Task: estimate the r2SCAN+rVV10 result for a surface O atom (bonded to 2 Al, and to Al of the adsorbate; accepting an H bond from O; level with the adsorbate-free surface's top heavy atom) beside reacted AlMe (turned into CH4Al (with H from the slab, on O)) on hydroxylated (0001) surface of α-Al2O3 with a bridging OH density of 15.3 nm⁻² (adsorbate coverage of 0.73 per nm²) (remark: other products may be lower).
Answer: length of the shortest oxygen–aluminum bond 1.80 Å, length of the longest oxygen–aluminum bond 1.92 Å, surface–adsorbate O–Al bond length 1.75 Å and r(H···A) as hydrogen-bond acceptor from O–H 2.15 Å